Computed values

Compound; Space group; Case; Theory; Remark; Isotropic ²⁹Si hyperfine parameter A_iso [MHz]; ²⁹Si dipolar hyperfine coupling T (A∥ = a_iso + 2T) [MHz]
diamond cubic Si; #227; Sb_Si–Si_i, charge 0, spin 1/2, about Cs symmetry, nucleus: Si with 4 Si at 2.29 to 2.44 Å, part of the defect, 3.05 Å from the atom with the most spin; PBEsol on HSE06 geometries; the isotropic part lacks core polarization; -6.42; -6.72